amorphous SiO2 (4.1 OH/nm²), etch step (*O)2Si(OH)2 + HF(g) + H2O(g) → (*O)SiF(OH)2 + *OH + H2O(g) (HF breaking the Si-O back bond, with H2O as the proton's relay), at a site where one Si atom starts bonded to O at 1.60, O at 1.63, O at 1.64, O at 1.64 Å, 1.45 nm² cell
functional: HSE06-D3(BJ)//r²SCAN+rVV10
remark: r2SCAN+rVV10 missed its lab check on barriers; one patch of a glass that a learned potential made; one site of one small amorphous model; the surface is metastable, as it has a lower form
Ea from the adsorbed state: 1.00 eV
transition-state energy vs. reactants at infinite separation: -0.35 eV
reverse reaction barrier with the products still adsorbed: 0.72 eV

Ge(100)-(2×1) with mixed SH/H termination, one SH and one H on every dimer, all SH on a common side of the row, etch step (*Ge)2(*GeH)Ge(SH) + HCl(g) → (*Ge)(*GeH)GeCl(SH) + *GeH (HCl breaking the Ge-Ge back bond), at a site where one Ge atom starts bonded to S at 2.26, Ge at 2.45, Ge at 2.46, Ge at 2.50 Å, 1.28 nm² cell
functional: r²SCAN+rVV10
remark: this method missed its lab check on barriers; a lower path may exist
Ea from the adsorbed state: 1.33 eV
transition-state energy vs. reactants at infinite separation: 1.01 eV
backward reaction barrier: 0.63 eV
largest cumulative energy rise between any state and a later one on the reaction pathway: 1.33 eV